Simulation summary

Formula	Space group	System	Functional	Reaction energy for formation from competing phases with the BEEF-vdW functional [meV per atom]
Y4SbTe3	I4/mmm	compare: mixture	BEEF-vdW against the same mixture relaxed again	13